InGaZnO4 (amorphous), In atom (bonded to 5 O; 3.42 Å from the defect) at interstitial H (charge -1; as H on metal; nearest metals Zn at 1.7 Å, Ga at 1.8 Å, Zn at 2.7 Å, Ga at 2.9 Å and Zn at 3.0 Å) by DFT (r2SCAN) (remark: such values missed their lab check, which had only other elements; a learned potential made the glass; usually not the lowest form at this charge) => C_Q(¹¹⁵In) -160 MHz, asymmetry ηQ of the quadrupole coupling tensor 0.47